{"formula": "dissociation of adsorbed CH3CH2I into adsorbed C2H5 and I on CH2CHCH2-precovered Ru(0001) (2.9 CH2CHCH2 per nm²)", "case": "1.02 nm² cell", "xc": "harmonic transition-state theory on rev-vdW-DF2", "remark": "this method missed its lab check on clean surfaces' barriers; the program warned about an electronic state; any barrier to entering the layer is left out", "base-10 logarithm of the reaction probability per incident gas molecule at 300 °C, if not blocked by the layer": 0.0}
{"formula": "reaction Mo(PhEt)2* → Mo(cyclo[C(CHCH3)CHCHCHCHCH])(PhEt)* + H* on Mo(321) precovered with 0.6 PhEt per nm²", "case": "1.67 nm² cell, PhEt: ethylbenzene", "xc": "rev-vdW-DF2", "remark": "this method missed its lab check on clean surfaces' barriers; an adsorbate's ring lies on the surface, and has nearly left its metal", "activation barrier relative to the adsorbed reactant [eV]": 0.55}
{"formula": "hydroxylated monoclinic HfO2 (-111) facet with 2.3 terminal OH and 2.3 μ-OH groups per nm²", "case": "C atom (in C10H14IrO4; bonded to O and 2 C; one of 4 alike) of the adsorbed product of the step O-H* + Ir(acac)3 → O-Ir(acac)2* + Hacac, coverage 0.76 per nm²", "xc": "r2SCAN on r2SCAN+rVV10 geometries", "remark": "the product may have lower forms", "Bader charge on C in the ground state [e]": 0.70, "CLS_max − CLS_min for C 1s over like atoms (initial state) [eV]": 0.39}
{"formula": "RP Ba5Zr4O13", "case": "stress-free", "xc": "LDA", "remark": "not checked against measurements", "energy relative to 4 perovskite BaZrO3 + 1 rock-salt BaO [meV per formula unit]": -190.8}